Computed values

LiLuS2 in R-3m, rhombohedral was studied in a fit to the RPA's screening (on r2SCAN's bands), where its range-separation parameter μ equals 1.30 Å⁻¹. Ba4HgCdP4 in Cm, monoclinic was studied in a fit to the RPA's screening (on r2SCAN's bands), where its range-separation parameter μ equals 1.19 Å⁻¹. Within a fit to the RPA's screening (on r2SCAN's bands), RaZrS3 in Pm-3m, cubic is found to have a range-separation parameter μ of 1.26 Å⁻¹. cubic spinel zinc aluminum sulfide was studied in a fit to the RPA's screening (on r2SCAN's bands), where its range-separation parameter μ equals 1.31 Å⁻¹. Within a fit to the RPA's screening (on r2SCAN's bands), Pb2InBr5 in I4/mcm, tetragonal is found to have a range-separation parameter μ of 1.18 Å⁻¹. Within a fit to the RPA's screening (on r2SCAN's bands), magnesium fluosilicate (MgSiF6) in Fm-3m, cubic is found to have a range-separation parameter μ of 1.50 Å⁻¹. Within a fit to the RPA's screening (on r2SCAN's bands), Tl2HgS2 in C2/m, monoclinic is found to have a range-separation parameter μ of 1.18 Å⁻¹. Within a fit to the RPA's screening (on r2SCAN's bands), beryllium telluride (BeTe) in F-43m, cubic is found to have a range-separation parameter μ of 1.21 Å⁻¹. SrBe4O5 in C2, monoclinic was studied in a fit to the RPA's screening (on r2SCAN's bands), where its range-separation parameter μ equals 1.45 Å⁻¹. SrY2Se4 in C2/m, monoclinic was studied in a fit to the RPA's screening (on r2SCAN's bands), where its range-separation parameter μ equals 1.20 Å⁻¹. Within a fit to the RPA's screening (on r2SCAN's bands), RaAg2GeS4 in I-42m, tetragonal is found to have a range-separation parameter μ of 1.27 Å⁻¹.